Simulation summary

a free-standing (111) film of 6 cation layers cut from polar orthorhombic (Pca21) Hf0.5Zr0.5O2, polar axis c, Hf and Zr in alternate planes, with 1 × (OH⁻ added on the positive face and H⁺ added on the negative face), doped with 2 N for O and 1 O vacancy per 45 Å² cell, dopants in the outermost cation layer at the polarization's negative face / r2SCAN+rVV10 (remark: not checked against measurements; includes a lasting rearrangement of the host) / mean number of cations bound to NH: 3 / mean bond length of NH: 2.31 Å / mean Bader charge of NH: -1.25 e / mean number of cations bound to N: 3 / mean bond length of N: 2.110 Å / mean Bader charge of N: -1.67 e